Computed values

| compound | method | remark | electron barrier [eV] | hole barrier [eV] |
|---|---|---|---|---|
| NiS(10-11) [R3m] contact to Li2Se(111) [Fm-3m] | r2SCAN+rVV10 with HSE06 band edges | this method failed a lab check: a barrier's change between two metals on one substrate | 2.74 | 0.934 |
| Pm-3m YZn(110) on Fm-3m CaO(100) | r2SCAN+rVV10 with HSE06 band edges | this method failed a lab check: a barrier's change between two metals on one substrate | 0.971 | 4.34 |
| Au(111) [Fm-3m] contact to GdScO3(001) [Pnma], fit 2 | r2SCAN+rVV10 with HSE06 band edges | this method failed a lab check: a barrier's change between two metals on one substrate; 4f levels left out | 3.74 | 2.54 |
| Au(100) [Fm-3m] contact to CsGeI3(11-20) [R3m] | r2SCAN+rVV10 with HSE06 band edges | this method failed a lab check: a barrier's change between two metals on one substrate | 1.35 | -0.285 |